We ran r2SCAN+rVV10 on orthorhombic Bi (space group No. 62) and found that its Bi 6s partial density of states at the Fermi level per eV per Bi atom is 0.026 and its Bi 6p partial density of states at the Fermi level per eV per Bi atom is 0.24.
When monoclinic SrCo₂(HAsO₄)(AsO₄)(OH)·H₂O (space group No. 14) is calculated with r2SCAN+U, the mh* (∥ b) is 23 m_0.
We ran r2SCAN on orthorhombic NaLiZnH₄ (space group No. 63) and found that its splitting of the top two valence bands is 0.00 eV.
We ran r2SCAN on PdPt5Ga2 (space group Pbam) and found that its ⟨V_Bader⟩(Pd) is 14.5 Å^3, its ⟨V_Bader⟩(Pt) is 16.7 Å^3 and its ⟨V_Bader⟩(Ga) is 10.5 Å^3.
When TiTaAl (space group Pnma) is calculated with r2SCAN, the distance between the nearest tantalum and aluminum atoms is 2.74 Å and the distance between the nearest titanium and aluminum atoms is 2.75 Å.
We ran r2SCAN on tetragonal Tl₄CdV₅O₁₅Cl (space group No. 75) and found that its average Tl Bader charge is 0.85 e, its average Cd Bader charge is 1.38 e, its average V Bader charge is 2.26 e, its average O Bader charge is -1.03 e and its average Cl Bader charge is -0.69 e.
When cubic ZrOSe (space group No. 198) is calculated with r2SCAN, the atomic volume is 16.6 A^3/atom.
We ran r2SCAN on tetragonal VPd₁₄Zn (space group No. 123) and found that its ⟨V_Bader⟩(V) is 9.9 Å^3, its ⟨V_Bader⟩(Pd) is 15.3 Å^3 and its ⟨V_Bader⟩(Zn) is 10.9 Å^3.
We ran r2SCAN on Y2CrZnAs2O2 (space group P-4m2) and found that its shear modulus is 41.2 GPa, its Young's modulus E is 106 GPa, its Poisson's ratio is 0.29, its density is 5.75 g cm⁻³, its bulk modulus of elasticity is 82.9 GPa and its universal anisotropy index A^U is 0.67.
When rhombohedral Sc₃RhPt₃ (space group No. 148) is calculated with r2SCAN, the Sc 3d partial density of states at the Fermi level per eV per Sc atom is 0.46, the Rh 4d partial density of states at the Fermi level per eV per Rh atom is 0.40 and the Pt 5d partial density of states at the Fermi level per eV per Pt atom is 0.16.
We ran r2SCAN on SrAu2In (space group R-3m) and found that its DOS at the Fermi level is 0.42 per eV per atom.
When SrCaSn(PO4)2 (space group P21/m) is calculated with r2SCAN + spin-orbit coupling, the r2SCAN-calculated gap including spin-orbit effects is 4.83 eV.
When monoclinic Sr₃Pt₂O₆ (space group No. 15) is calculated with r2SCAN, the atomic volume is 14.4 A^3/atom.
When C5H11F3N2 (space group P-1) is calculated with r2SCAN+rVV10, the a-axis hole mass mh,a is 14 m_0.
When monoclinic BaSeS₂ (space group No. 15) is calculated with r2SCAN+rVV10, the bulk-to-shear modulus ratio is 1.69, the vl is 2.92 km s⁻¹, the transverse speed of sound is 1.68 km s⁻¹, the vm is 1.86 km s⁻¹, the Debye temperature θD is 183 K and the lower limit of lattice thermal conductivity is 0.38 W/m-K.
When triclinic Li₃Mn₃TiO₈ (space group No. 2) is calculated with r2SCAN+U, the ⟨V_Bader⟩(Li) is 3.1 Å^3, the ⟨V_Bader⟩(Mn) is 8.1 Å^3, the ⟨V_Bader⟩(Ti) is 6.5 Å^3 and the ⟨V_Bader⟩(O) is 13.6 Å^3.
We ran r2SCAN on tetragonal Ca₂RhAu (space group No. 123) and found that its electronic density of states N(EF) with SO coupling is 0.32 per eV per atom.
We ran r2SCAN+U on tetragonal Ba₃FeSbO₇ (space group No. 107) and found that its electron occupation of the 5p subshell per barium atom is 5.9, its band center ε_5p − E_VBM of occupied Ba states is -11.27 eV, its electron occupation of the 3d subshell per iron atom is 5.7, its band center ε_3d − E_VBM of occupied Fe states is -5.43 eV, its electron occupation of the 5s subshell per antimony atom is 0.7 and its band center ε_5s − E_VBM of occupied Sb states is -9.06 eV.
We ran r2SCAN on tetragonal ordered PtSe₀.₅S₀.₅ (space group No. 115) and found that its bulk modulus B is 130 GPa.
When tetragonal ScPd₁₄Cu (space group No. 123) is calculated with r2SCAN, the plasma frequency is 4.75 eV, the RMS Fermi velocity is 3.37 ×10⁵ m/s, the product of electrical resistivity ρ and carrier mean free path λ is 8.96 ×10⁻¹⁶ Ω m², the plasma frequency along the direction where it is lowest is 4.23 eV, the largest principal value of ωp is 4.99 eV and the best-axis ρλ is 8.39 ×10⁻¹⁶ Ω m².
When tetragonal MoMn₂Pd₉ (space group No. 123) is calculated with r2SCAN, the electric field gradient Vzz at Mo is 1.63 ×10²¹ V/m², the ηQ(Mo) is 0.00, the magnitude of CQ(Mo) is 0.868 MHz, the highest-frequency Mo NQR line is 0.260 MHz, the electric field gradient Vzz at Mn is 0.43 ×10²¹ V/m² and the ηQ(Mn) is 0.00.
We ran r2SCAN on orthorhombic CrCo₂ (space group No. 63) and found that its Cr 3d partial density of states at the Fermi level per eV per Cr atom is 0.53 and its Co 3d partial density of states at the Fermi level per eV per Co atom is 0.64.
We ran r2SCAN on RbKReH9 (space group Pnma) and found that its ⟨V_Bader⟩(Rb) is 27.7 Å^3, its ⟨V_Bader⟩(K) is 23.7 Å^3, its ⟨V_Bader⟩(Re) is 13.5 Å^3 and its ⟨V_Bader⟩(H) is 9.9 Å^3.
We ran r2SCAN on Ir5ZnGa4 (space group P4/mmm) and found that its interband ε2 at 3 eV is 13 and its interband ε2 at 5 eV is 6.8.